When Mg4CdS5 (space group I-4m2) is calculated with r²SCAN, the average volume per atom is 23.2 Å³/atom.
When Mg4Cd2SeS5 (space group P3m1) is calculated with r²SCAN, the average volume per atom is 24.1 Å³/atom.
We ran r²SCAN on intermetallic DyNiGa₄ (space group Cmcm) and found that its average volume per atom is 16.7 Å³/atom.
We ran rev-vdW-DF2 on intermetallic BaSrPtZn (space group R3m) and found that its average volume per atom is 34.2 Å³/atom.
When CrNbO4 (space group Pbcn) is calculated with r2SCAN+U, the average volume per atom is 10.6 Å³/atom.
We ran r²SCAN on intermetallic MnBe₄ (space group R3̄m) and found that its average volume per atom is 8.8 Å³/atom.
We ran r²SCAN on the magnesium hafnium hydride MgHfH₄ (space group R3̄m) and found that its average volume per atom is 9.7 Å³/atom.
When the vanadium gallium boride V₃GaB₈ (space group P6/mmm) is calculated with r²SCAN, the average volume per atom is 8.4 Å³/atom.
We ran r²SCAN on Ag₄AsPSe₆ (space group Cm) and found that its average volume per atom is 24.9 Å³/atom.
We ran r²SCAN on Cs₄SeCl₂ (space group Cmmm) and found that its average volume per atom is 51.7 Å³/atom.
We ran HSE06 on the lead copper selenide Pb₅Cu₂Se₆ (space group R3̄m) and found that its average volume per atom is 26.3 Å³/atom.
When Ba3CaCe3ThAs8 (space group R-3m) is calculated with r2SCAN+rVV10, the average volume per atom is 29.9 Å³/atom.
We ran r²SCAN on the francium protactinium oxide FrPaO₃ (space group Pm3̄m) and found that its average volume per atom is 17.7 Å³/atom.
We ran r2SCAN+rVV10 on intermetallic CdIn (space group P6₃/mmc) and found that its average volume per atom is 25.6 Å³/atom.
When ordered HgTa₀.₅Nb₀.₅O₃ (space group P1) is calculated with HSE06, the average volume per atom is 18.1 Å³/atom.
When V5NiSi2 (space group P-4m2) is calculated with PBEsol, the average volume per atom is 12.2 Å³/atom.
When CaZn2Al2 (space group I4/mmm) is calculated with r²SCAN, the average volume per atom is 19.0 Å³/atom.
We ran r²SCAN on PdAl₃O₆H₂ (space group P3̄m1) and found that its average volume per atom is 8.5 Å³/atom.
We ran r2SCAN+rVV10 on ordered MoTe₁.₅Se₀.₅ (space group Pm) and found that its average volume per atom is 24.6 Å³/atom.
When Cu2SbTeSe2 (space group Imm2) is calculated with r²SCAN, the average volume per atom is 25.6 Å³/atom.
When the magnesium zinc nickel oxide MgZnNiO₃ (space group P3m1) is calculated with r²SCAN, the average volume per atom is 9.3 Å³/atom.
When BC₂N (space group R3m) is calculated with r²SCAN, the average volume per atom is 5.8 Å³/atom.
We ran r2SCAN+rVV10 on the barium bismuth oxide BaBi₂O₄ (space group C2/c) and found that its average volume per atom is 20.8 Å³/atom.
When the lithium tin tungsten nitride Li₂SnWN₄ (space group Pmn2₁) is calculated with r²SCAN, the average volume per atom is 12.8 Å³/atom.